A freestanding sheet of PbSe was studied in rSCAN, where its VBM depth below vacuum equals 4.68 eV.